Calculated properties

Crystal, Space group, Functional, Result
ZnGaAlO4, Imma, r²SCAN, conduction-band density-of-states effective mass 0.32 m0; CB effective density of states at 300 K 4.4e+18 cm^-3; ΔE to next CB 3.04 eV; hole eff. mass 2.1 m0; hole DOS effective mass 6.6 m0; N_v at 300 K 4.3e+20 cm^-3
BaSr2Ti2O7, I4/mmm, r²SCAN, shear modulus of elasticity 90.2 GPa; E 225 GPa; Poisson's ratio σ 0.25; crystal density 5.41 g/cm^3; bulk modulus (K) 150 GPa; A^U 0.04
Mg2MnVO6, P1, r²SCAN+U, mean Bader atomic volume of magnesium 4.6 Å^3; mean Bader atomic volume of manganese 7.9 Å^3; mean Bader atomic volume of vanadium 6.3 Å^3; mean Bader atomic volume of oxygen 12.7 Å^3
CaLaMg10, Pmmm, r²SCAN, interband part of Im ε(ω) at a photon energy of 0.5 eV 93; interband part of Im ε(ω) at a photon energy of 0.75 eV 49; interband part of Im ε(ω) at a photon energy of 1 eV 42; interband part of Im ε(ω) at a photon energy of 1.25 eV 38; interband part of Im ε(ω) at a photon energy of 1.5 eV 33; interband part of Im ε(ω) at a photon energy of 2 eV 17